Computed values

Co/Si-terminated CoSi2(110) with adsorbed Co(CH2CHCH)(CO)3 by rev-vdW-DF2 => largest C-C bond length inside the adsorbate 1.52 Å, d_max(C-O) within the adsorbate 1.28 Å
Ni(dmap)2 adsorbed on Al/Ni-terminated NiAl(110) precovered with 1.8 dmap per nm², 1.64 nm² cell, dmap: 1-dimethylamino-2-propoxide by rev-vdW-DF2 (remark: the search may have missed a lower arrangement of the layer) => largest C-C bond length inside the adsorbate 1.53 Å, d_max(Ni-O) within the adsorbate 1.85 Å, d_C–O of the adsorbed species 1.40 Å, d_max(Ni-N) within the adsorbate 1.94 Å, d_max(C-N) within the adsorbate 1.50 Å
Zr(CH3NCH2)(N(CH3)2)2Cp adsorbed on Al-terminated D023-ZrAl3(110) by rev-vdW-DF2 => largest C-C bond length inside the adsorbate 1.42 Å